Calculated properties

orthorhombic BiZr2La2Sb [Fmm2, No. 42] / HSEsol / electronic DOS in a window of about ±0.4 eV centered on the Fermi energy: 0.949 states/eV per atom